First-principles data

H_O (one H on an O site) in amorphous In-Ga-Zn oxide with In:Ga:Zn = 2:1:1, charge: +1, H–Zn bond: 1.70 Å, H–In bond: 1.82 Å, nearest O to H: 2.62 Å; DFT (r2SCAN) (remark: a learned potential made the glass; this method's wavenumbers just missed their lab check); highest-frequency H vibrational mode (harmonic) 1742 cm^-1; Bader charge of H -0.43 e
an O vacancy holding one H in amorphous In-Ga-Zn oxide (In:Ga:Zn = 1:2:1), charge -1, with H bonded to Ga at 1.58 Å, Ga at 1.98 Å, and 2.35 Å from the nearest O; DFT (r2SCAN) (remark: a learned potential made the glass; this method's wavenumbers just missed their lab check); highest-frequency H vibrational mode (harmonic) 1845 cm^-1; Bader charge of H -0.45 e
interstitial H in amorphous In-Zn oxide (In:Zn = 5:1), charge -1, with H bonded to In at 1.82 Å, In at 1.90 Å, and 2.50 Å from the nearest O; DFT (r2SCAN) (remark: a learned potential made the glass; this method's wavenumbers just missed their lab check); highest-frequency H vibrational mode (harmonic) 1666 cm^-1; Bader charge of H -0.44 e
H interstitial in amorphous In-Ga-Zn-O (In:Ga:Zn = 5:1:6), q = -1, H–Zn = 1.60 and 1.71 Å, nearest O at 2.40 Å from H; DFT (r2SCAN) (remark: a learned potential made the glass; this method's wavenumbers just missed their lab check); highest-frequency H vibrational mode (harmonic) 1665 cm^-1; Bader charge of H -0.40 e
H interstitial in amorphous In-Ga-Zn-O (In:Ga:Zn = 1:3:6), q = -1, H bound to 3 Zn at 1.71/1.76/1.93 Å, closest H···O contact 2.40 Å; DFT (r2SCAN) (remark: a learned potential made the glass; this method's wavenumbers just missed their lab check); highest-frequency H vibrational mode (harmonic) 1409 cm^-1; Bader charge of H -0.47 e
O vacancy holding one H in amorphous In-Ga oxide (In:Ga = 1:1), q = +1, H–Ga = 1.56 and 2.08 Å, nearest O at 2.39 Å from H; DFT (r2SCAN) (remark: a learned potential made the glass; this method's wavenumbers just missed their lab check); highest-frequency H vibrational mode (harmonic) 1930 cm^-1; Bader charge of H -0.43 e
O vacancy holding one H in amorphous Ga-Zn oxide (Ga:Zn = 2:1), charge: -1, H–Ga bond: 1.61 Å, H–Zn bond: 1.87 Å, nearest O to H: 2.43 Å; DFT (r2SCAN) (remark: a learned potential made the glass; this method's wavenumbers just missed their lab check); highest-frequency H vibrational mode (harmonic) 1784 cm^-1; Bader charge of H -0.46 e
an O vacancy holding one H in amorphous In-Ga-Zn oxide (In:Ga:Zn = 4:1:1), charge -1, with H bonded to Zn at 1.60 Å, In at 1.83 Å, and 2.29 Å from the nearest O; DFT (r2SCAN) (remark: a learned potential made the glass; this method's wavenumbers just missed their lab check); highest-frequency H vibrational mode (harmonic) 1731 cm^-1; Bader charge of H -0.37 e
an O vacancy holding one H in amorphous InGaZnO4 of low density (5.53 g/cm³), charge -1, with H bonded to Zn at 1.67 Å, Zn at 1.67 Å, and 2.45 Å from the nearest O; DFT (r2SCAN) (remark: a learned potential made the glass; this method's wavenumbers just missed their lab check); highest-frequency H vibrational mode (harmonic) 1467 cm^-1; Bader charge of H -0.41 e
H_O (one H on an O site) in amorphous In-Ga-Zn oxide with In:Ga:Zn = 1:1:4, charge: +1, H–Ga bond: 1.71 Å, H–Zn bond: 1.74 Å, nearest O to H: 2.79 Å; DFT (r2SCAN) (remark: a learned potential made the glass; this method's wavenumbers just missed their lab check); highest-frequency H vibrational mode (harmonic) 1370 cm^-1; Bader charge of H -0.45 e
interstitial H in amorphous In-Ga-Zn oxide (In:Ga:Zn = 1:3:2), charge -1, with H bonded to Ga at 1.53 Å, In at 2.12 Å, and 2.16 Å from the nearest O; DFT (r2SCAN) (remark: a learned potential made the glass; this method's wavenumbers just missed their lab check); highest-frequency H vibrational mode (harmonic) 2102 cm^-1; Bader charge of H -0.40 e
H_O (one H on an O site) in amorphous In-Ga-Zn oxide with In:Ga:Zn = 3:1:1, charge: +1, H–Zn bond: 1.78 Å, H–In bond: 1.91 Å, nearest O to H: 2.67 Å; DFT (r2SCAN) (remark: a learned potential made the glass; this method's wavenumbers just missed their lab check); highest-frequency H vibrational mode (harmonic) 1341 cm^-1; Bader charge of H -0.42 e